First-principles data

ScPdAuSn [F4̄3m] / r2SCAN / g(E_F): 0.37 per eV per atom
Mg₂NiAu₄ [I4/mmm] / r2SCAN / g(E_F): 0.32 per eV per atom